Computed values

* solid Ru(C5H4Br)(C5H5) (C5H4Br has SMILES Brc1ccc[cH-]1), molecular crystal, space group P21/m, 2 formula units per primitive cell: rev-vdW-DF2 mean distance between bonded ruthenium and carbon atoms 2.187 Å, minimum intermolecular Br–H distance 2.94 Å, minimum intermolecular Br–C distance 3.51 Å, minimum intermolecular C–H distance 2.88 Å, minimum intermolecular Ru–C distance 4.18 Å